At the GGA-PBEsol level, Y19ZrIn12 in C2, no. 5 shows a density of states within about 0.4 eV of the Fermi energy of 0.982 states/eV per atom.

According to r²SCAN+rVV10, Ag3CuAl3 in I4mm, no. 107 has a density of states within about 0.4 eV of the Fermi energy of 0.253 states/eV per atom.

At the GGA-PBEsol level, Zr3Mn2Zn in P4/mmm shows a single-crystal elastic constant C33 of 194.2 GPa, a single-crystal elastic constant C44 of 12.98 GPa, a νH of 0.397, a longitudinal sound speed in the polycrystalline material of 4.906 km/s, a transverse wave speed cT in a polycrystalline solid of 2.024 km/s and a Debye temperature from elastic constants of 268.6 K.

According to GGA-PBEsol, Fe6GaGe in Fm-3m, no. 225 has a bulk modulus of 206 GPa.

According to HSE, an Al(Zn) center in Ca2Cu4ZnGe3 in P-4m2, no. 115 (1/4 substitution) has a density of states within about 0.4 eV of the Fermi energy of 0.324 states/eV per atom.

At the r²SCAN level, YSc2GaO in Cmcm, no. 63 shows a mean atomic volume of 18.1 Å³ per atom.

According to HSE, a neutral H(i) center in MnPd7 in Fm-3m, no. 225 (Pd-rich environment, 32 atoms per supercell) (remark: not the ground state; doubtful: it includes the strain energy of another functional's geometry) has a formation energy of 0.05 eV.

At the r²SCAN+SOC level, a (0 0 1)-oriented surface of ScPdSi in Pnma, no. 62 (11.2-Å-thick slab) shows a density of states within about 0.2 eV of the Fermi energy of 0.680 states/eV per atom.